Simulation summary

TPSS gives M'-TaLuO$_{4}$ in P2/c, No. 13 (remark: doubtful: it includes the strain energy of another functional's geometry) an E − E(C2/c) of -4.14 meV atom⁻¹.

r2SCAN+SOC predicts that Mg2TaN3 in Cmc21 (remark: doubtful: it includes the strain energy of another functional's geometry) has an E − E(C2/c) of 51.26 meV atom⁻¹.